Simulation summary

Within r²SCAN, cadmium pyrosulfate (CdS$_2$O$_7$) in P2$_1$/c is found to have a nearest neighbours (S–O) of 1.44 Å and a nearest neighbours (Cd–O) of 2.26 Å.

intermetallic TiTaNb$_6$ in Amm2 was studied in r²SCAN, where its nearest neighbours (Nb–Nb) equals 2.81 Å, its nearest neighbours (Ta–Nb) equals 2.84 Å and its nearest neighbours (Ti–Nb) equals 2.84 Å.

francium chromium hydride (Fr$_3$CrH$_6$) in Fm$\bar{3}$m was studied in r²SCAN, where its nearest neighbours (Cr–H) equals 1.75 Å and its nearest neighbours (Fr–H) equals 2.95 Å.

Within r²SCAN, Na$_6$IF$_{12}$ in R$\bar{3}$ is found to have a nearest neighbours (I–F) of 1.93 Å and a nearest neighbours (Na–F) of 2.19 Å.

ordered Sr$_{0.5}$Ca$_{0.5}$Ga$_2$O$_4$ in Imm2 was studied in r²SCAN, where its nearest neighbours (Ga–O) equals 1.84 Å, its nearest neighbours (Ca–O) equals 2.37 Å and its nearest neighbours (Sr–O) equals 2.58 Å.

intermetallic Zn$_3$GaAl in C2/m was studied in r²SCAN, where its nearest neighbours (Zn–Zn) equals 2.56 Å, its nearest neighbours (Zn–Al) equals 2.62 Å and its nearest neighbours (Ga–Ga) equals 2.63 Å.

Within r²SCAN, intermetallic CaYIn$_2$ in P4/mmm is found to have a nearest neighbours (Ca–In) of 3.28 Å and a nearest neighbours (Y–In) of 3.28 Å.

Within r²SCAN, Ti8Si2C3N3 in P-3m1 is found to have a nearest neighbours (Ti–C) of 2.08 Å, a nearest neighbours (Ti–N) of 2.09 Å and a nearest neighbours (Ti–Si) of 2.67 Å.

Within r²SCAN+rVV10, C$_{16}$H$_{11}$NO$_2$ in P$\bar{1}$ is found to have a nearest neighbours (H–O) of 1.03 Å, a nearest neighbours (C–H) of 1.08 Å, a nearest neighbours (C–O) of 1.22 Å, a nearest neighbours (C–N) of 1.34 Å and a nearest neighbours (C–C) of 1.37 Å.

intermetallic Mg$_5$CuAg$_6$ in Immm was studied in r²SCAN, where its nearest neighbours (Cu–Ag) equals 2.70 Å and its nearest neighbours (Mg–Ag) equals 2.78 Å.

Within r²SCAN, ordered Ba$_{0.25}$Sr$_{0.75}$Zn$_2$ in P3m1 is found to have a nearest neighbours (Zn–Zn) of 2.66 Å, a nearest neighbours (Sr–Zn) of 3.25 Å and a nearest neighbours (Ba–Zn) of 3.31 Å.

Co2Ni in I4/mmm was studied in r²SCAN, where its nearest neighbours (Co–Co) equals 2.46 Å and its nearest neighbours (Ni–Ni) equals 2.47 Å.